initially bare Ru(10-10), after adsorbing 4.4 H per nm², reaction 1/2 H2(g) → H(surface), 0.92 nm² cell
functional: r2SCAN+rVV10
remark: this method missed its lab check; its electronic state is in doubt; r2SCAN+rVV10's magnetism here may be an artefact
mean reaction energy between zero coverage and this coverage: -0.64 eV
mean energy change of the reaction on going from 2.2 nm⁻² to this coverage: -0.64 eV

initially bare monoclinic WO3(001), after replacing 2.8 O per nm² by 2 Cl each, reaction O(surface) + 2 HCl(g) → 2 Cl(surface) + H2O(g), 1.08 nm² cell
functional: r2SCAN+rVV10
remark: not checked against measurements
mean reaction energy between zero coverage and this coverage: -0.64 eV
mean energy change of the reaction on going from 1.8 nm⁻² to this coverage: -0.65 eV

Rh(111) + 8.0 I/nm² (adsorbed on the bare surface), reaction I(g) → I(surface), 0.75 nm² cell
functional: RPBE//r2SCAN+rVV10
remark: r2SCAN+rVV10 missed its lab check; r2SCAN+rVV10's magnetism here may be an artefact
mean reaction energy between zero coverage and this coverage: -1.72 eV

Si(111) slab with Br surface coverage of 10.4 atoms per square nanometre, built from the bare (2×2) surface with adatoms and rest atoms, reaction HBr(g) → Br(surface) + 1/2 H2(g), 1.53 nm² cell
functional: RPBE//r2SCAN+rVV10
remark: r2SCAN+rVV10 missed its lab check on metals; a rebuilt layer, which a real surface needn't reach
mean reaction energy between zero coverage and this coverage: -1.00 eV

Ge(110), with one H on each top Ge atom, after replacing 6.6 H per nm² by Cl, reaction H(surface) + 1/2 Cl2(g) → Cl(surface) + 1/2 H2(g), 1.36 nm² cell
functional: rev-vdW-DF2//r2SCAN+rVV10
remark: r2SCAN+rVV10 missed its lab check on metals
mean reaction energy between zero coverage and this coverage: -1.45 eV

diamond(111), with one H on each top C atom, after adsorbing 2.3 HF per nm², reaction HF(g) → HF(surface, split or whole), 0.88 nm² cell
functional: rev-vdW-DF2//r2SCAN+rVV10
remark: r2SCAN+rVV10 missed its lab check on metals; a rebuilt layer, which a real surface needn't reach
mean reaction energy between zero coverage and this coverage: 1.15 eV
mean energy change of the reaction on going from 1.1 nm⁻² to this coverage: -0.37 eV

bare ZrO2(001) (monoclinic, rearranged, 5.6 O replaced per nm², 2 Cl added per O removed), reaction O(surface) + 2 HCl(g) → 2 Cl(surface) + H2O(g), 1.07 nm² cell
functional: RPBE//r2SCAN+rVV10
remark: not checked against measurements; a rebuilt layer, which a real surface needn't reach
mean reaction energy between zero coverage and this coverage: -0.69 eV
mean energy change of the reaction on going from 2.8 nm⁻² to this coverage: -0.33 eV

Ir(111) + 1.3 O/nm² (adsorbed on the bare surface), reaction O(g) → O(surface), 0.76 nm² cell
functional: r2SCAN+rVV10
remark: this method missed its lab check
mean reaction energy between zero coverage and this coverage: -4.83 eV